compound  system  functional  remark  log10 of the rate constant in s⁻¹ from the adsorbed state at 100 °C  log10 of the rate constant in s⁻¹ from the adsorbed state at 200 °C  log10 of the rate constant in s⁻¹ from the adsorbed state at 300 °C  log10 of the rate constant in s⁻¹ from the adsorbed state at 400 °C
pristine Ir(111) surface  reaction MoO2Cl2 → MoOCl2* + O* (dissociative adsorption), 1.02 nm² cell  transition-state theory on rev-vdW-DF2//r2SCAN+rVV10  r2SCAN+rVV10 missed its lab check on barriers; a lower path may exist  10.4  10.9  11.3  11.5